Calculated properties

tetragonal Hf2Mn2CSi2 (space group I4/mmm, tetragonal), FM
functional: HSE
net spin moment: 0.47 Bohr magnetons per atom

cubic PbCuDy (space group F-43m, cubic)
functional: HISS
remark: doubtful: the cells may be in different spin or electronic states, so their differences needn't come from the stated change
net spin moment: 1.66 Bohr magnetons per atom